Simulation summary

ordered MgS0.8Se0.2 (R3m) | r2SCAN | crystallographic density D_x 2.335 g/cm3 | mean nearest-neighbour (NN) spacing 2.460 Å | a 4.042 Å | c lattice constant 49.56 Å | average Mg-site bond length (4 nearest neighbors) 2.477 Å
Cd2SnPbAs4 (I-42m) | LDA | average DOS within approximately ±0.2 eV of the Fermi level 0.115 states/eV per atom
ordered Mg0.75Zn0.25O (P-6m2) | r2SCAN+D3(BJ) | theoretical E_g^dir 3.317 eV
Cd3Zn4Se7 (R3) | HSE06 | formation energy per atom -0.82 eV per atom